Computed values

Ni4GeSi (P21/m) by DFT-r2SCAN -> theoretical band gap 0.00 eV
Cs3Li2SiAs3 (C2/m) by G₀W₀@r²SCAN -> theoretical E$_{g}$^G₀W₀ 2.30 eV
AlPO$_{4}$(112) slab (#63) by DFT-r2SCAN -> ionization potential (IP) 8.13 eV
LuAlO$_{3}$ (#194) by DFT-r2SCAN -> shear modulus 99 GPa, Young's modulus E 255 GPa
W$_{5}$NiSi$_{10}$P$_{20}$ (#36) by r²SCAN+rVV10 -> shear modulus 53 GPa, Young's modulus E 131 GPa
Y$_{5}$ZrN$_{6}$(10$\bar{1}$8) slab (#194) by DFT-r2SCAN -> surface formation energy 1.80 J/m2
Ba$_{2}$ZrNbO$_{6}$ (#187), gap: HSE06, wavelength: 589, thickness: 500 by r²SCAN with independent particles and HSE06's gap, where absorption reaches 1 per μm (remark: by direct transitions alone, 0.58 eV above the indirect gap) -> threshold energy hν for an absorption coefficient of 1 per micron 2.32 eV
SrZrO3 (Pnma) by DFT-r2SCAN -> theoretical band gap 4.28 eV
Y2FeIr5B2 (P4/mbm) by DFT-r2SCAN -> heat of formation -0.69 eV/atom
InSnTe$_{2}$ (#166) by DFT-r2SCAN -> theoretical band gap 0.00 eV
Ta (#191) by DFT-r2SCAN (remark: the magnetic order is undecided) -> magnetic moment 0.03 Bohr magnetons per atom
Ga2O3 (P-3m1) by DFT-HSE06 -> theoretical minimum direct band gap 2.82 eV [experimental value: Ga2O3 (β, monoclinic, C2/m): smallest direct gap 4.76 eV]
Cu2BeSiTe4 (Pmn21) by DFT-HSE06 -> heat of formation -0.27 eV/atom
Ba$_{3}$Y$_{2}$Ag$_{2}$O$_{5}$Te$_{2}$ (#36) by DFT-r2SCAN (remark: without LO-TO splitting) -> highest Γ-point phonon frequency 670 cm-1
Cu3Mg2TaO6 (C2/m) by the study of doping limits (r²SCAN, against HSE06's band edges) -> p-type doping limit above the VBM -0.41 eV, E$_{C}$ − E$_{F}$ at the n-type doping limit 1.30 eV
Si$_{39}$BC$_{39}$As (#1) by DD-r²SCANH with spin-orbit coupling -> theoretical band gap 3.17 eV
Sc$_{3}$O$_{4}$F (#12) by DFT-r2SCAN -> shear modulus 56 GPa, Young's modulus E 149 GPa
CsAgHfTe3 (Cmcm) by r²SCAN+rVV10 -> mass density 6.76 g/cm³, E$_{hull}$ (compound itself excluded from the hull) 38 meV/atom, E$_{coh}$ 3.92 eV/atom
Zr3Ti4N8 (R-3m) by DFT-r2SCAN -> mass density 5.76 g/cm³, E$_{hull}$ (compound itself excluded from the hull) 55 meV/atom, E$_{coh}$ 6.76 eV/atom, total DOS at the Fermi energy 0.29 per eV per atom
Ti3O4 (P-1) by r²SCAN+U -> mass density 4.44 g/cm³, E$_{hull}$ (compound itself excluded from the hull) 68 meV/atom
Cr2CoB2 (Immm) by DFT-r2SCAN -> V/N 8.8 A^3/atom
GdHg$_{11}$PSe$_{4}$S$_{7}$(110) slab (#7) by r²SCAN+rVV10 (remark: perhaps lowered by a distortion) -> surface formation energy 0.44 J/m2
Ca$_{2}$TiO$_{4}$ (#227) by DFT-r2SCAN -> magnetic moment 0.00 Bohr magnetons per atom
CuHf3S6 (P31m) by DFT-r2SCAN -> magnetic moment 0.00 Bohr magnetons per atom